Computed values

orthorhombic SrCdCu<sub>4</sub>O<sub>6</sub> [Pmm2], biaxially strained by +2.4% in the (001) plane by DFT (r2SCAN) (remark: without LO-TO splitting) → highest phonon wavenumber at q = 0 (without LO–TO splitting) 605 cm-1
hexagonal MgSn<sub>5</sub> [P-62m], +0.75% axial strain in the [0001] direction by OFR2 → volume per atom 25.3 Å^3/atom
monoclinic MgCdPb<sub>4</sub>S<sub>2</sub>Se<sub>4</sub> [Cm] by PET-MAD-S 1.6 (machine-learned potential) → shear sound speed (polycrystalline) 1.478 km/s, elastic-constant Debye temperature T<sub>D</sub> 161.1 K
rhombohedral In<sub>2</sub>B<sub>3</sub>P<sub>4</sub>As [R3m] by DFT (r2SCAN) (remark: without LO-TO splitting) → highest phonon wavenumber at q = 0 (without LO–TO splitting) 748 cm-1